Ag1 Cu1 Ni1 Sn1(110) surface (F-43m, no. 216), 8.9 Å thick; PBE; mean nearest-neighbor separation 2.631 Å; film thickness (nucleus to nucleus) 7.469 Å; shortest interatomic distance 2.575 Å